Calculated properties

| Compound | System | Theory | Remark | Apparent activation barrier, referenced to the gas-phase reactant [eV] |
|---|---|---|---|---|
| reaction Ir(CH2CHCHCH2)(Cp)* → Ir(CH2CHCHCH2)* + (Cp)* on Ir(111) precovered with 5.6 NH per nm² | slab cell with a surface area of 1.61 nm² | rev-vdW-DF2 | this method missed its lab check on clean surfaces' barriers; the layer has a lower arrangement that the search missed; counts from the reactant's rearranged layer; the top may be too high, as its layer is in a higher form than the reactant's; the search may have missed a lower arrangement of the layer; DFT didn't follow the whole path | 1.43 |
| the reaction H2O* → OH* + H* on Mo(321) precovered with 2.4 (Cp) per nm² | 1.67 nm² cell | r2SCAN+rVV10//rev-vdW-DF2 | the same calculation in rev-vdW-DF2 missed its lab check on clean surfaces' barriers; the layer has a lower arrangement that the search missed; any barrier to entering the layer is left out | -0.30 |